First-principles data

RPBE//r2SCAN+rVV10 gives the etch step (*O)2SiF(OH) + HF(g) + NH3(g) → (*O)2SiF2 + H2O(g) + NH3(g) (HF replacing OH, with NH3 as the proton's relay) on (0001) face of alpha-quartz SiO2 bearing 9.7 geminal silanols per square nanometer (supercell cross-section 1.44 nm²) (remark: r2SCAN+rVV10 missed its lab check on barriers; a higher saddle may lie on the way; a proton is already shared or passed in the adsorbed state; the saddle covers only a later part of the step; the saddle may be that of another motion) an activation energy E_a with respect to the adsorbed reactant state of 0.87 eV.